DFT results

formula  space group  case  theory  remark  a_iso(²⁷Al) [MHz]  ²⁷Al dipolar hyperfine coupling b (A∥ = a_iso + 2b) [MHz]
ZnGaInO₄  P2/m  Zn on the Ga site adjacent to Al replacing Ga, Ga and Zn ordered in rows, charge 0, spin 1/2, about Cs symmetry, nucleus: Al with 5 O at 1.81 to 1.93 Å, part of the defect, 1.84 Å from the atom with the most spin  r2SCAN on HSE06 geometries  the isotropic part lacks core polarization  -21.9  0.67
AlN  -  C interstitial defect, charge +3, spin 1/2, about C3v symmetry, nucleus: Al with 4 N at 1.86 to 2.01 Å, 2.45 Å from the atom with the most spin, mean of 3 alike  DD-PBE0 on HSE06 geometries  this charge is never the stable one; a lower, rearranged state exists; the isotropic part lacks core polarization  21.7  -0.71
θ-Al2O3  C2/m  vacancy of Al next to a vacancy of O, charge -2, spin 1/2, on the Al site with 4 O at a mean 1.77 Å and the O site with 3 Al at a mean 1.83 Å, about Cs symmetry, nucleus: Al with 6 O at 1.81 to 2.08 Å, part of the defect, 7.49 Å from the atom with the most spin  DD-PBE0 on HSE06 geometries  the isotropic part lacks core polarization  0.28  0.05
quartz (SiO₂)  P3₂21  H interstitial defect adjacent to Al replacing Si, charge -1, spin 1/2, about C1 symmetry, nucleus: Al with 4 O at 1.72 to 1.73 Å, part of the defect, 2.44 Å from the atom with the most spin  HSE06 hybrid DFT  this charge is never the stable one; the isotropic part lacks core polarization  -6.69  0.86
wurtzite GaN  P63mc  Al on Ga's site next to a vacancy of Ga, charge 0, spin 3/2, about Cs symmetry, nucleus: Al with 4 N at 1.87 to 1.91 Å, part of the defect, 4.7 Å from the atom with the most spin  r2SCAN on HSE06 geometries  the isotropic part lacks core polarization  -7.56  0.32
ZnO  -  Zn-site vacancy adjacent to Al replacing Zn, charge 0, spin 1/2, about C1 symmetry, nucleus: Al with 4 O at 1.73 to 1.80 Å, part of the defect, 5.26 Å from the atom with the most spin  PBEsol on HSE06 geometries  the isotropic part lacks core polarization  -0.33  0.08
diamond (C)  -  Al on a lattice site, charge +1, spin 1, about C3v symmetry, nucleus: Al with 4 C at 1.76 to 1.81 Å, part of the defect, 1.81 Å from the atom with the most spin  r2SCAN on HSE06 geometries  probably depends on the cell's size; the isotropic part lacks core polarization  -17.5  -8.43
monoclinic HfO₂  P2₁/c  Al replacing Hf, charge +1, spin 1, about C1 symmetry, nucleus: Al with 6 O at 1.84 to 2.10 Å, part of the defect, 2.1 Å from the atom with the most spin  r2SCAN on HSE06 geometries  a lower, rearranged state exists; the isotropic part lacks core polarization  -7.53  0.32